Computed values

According to r²SCAN, O migration by the interstitial mechanism in TaN (P-6m2) (remark: not checked against measurements; a lower path may have been missed) has an E$_m$ along [001] (no ZPE) of 4.23 eV and a ZPE-corrected diffusion barrier along [001] of 4.18 eV.
At the PBEsol on rescaled r2SCAN geometries level, boron hopping between interstitial positions in copper dialuminide (I4/mcm) (remark: not checked against measurements) shows an E$_m$ along [001] (no ZPE) of 0.29 eV and an energy barrier for [001] diffusion with zero-point vibrational energy from r2SCAN of 0.27 eV.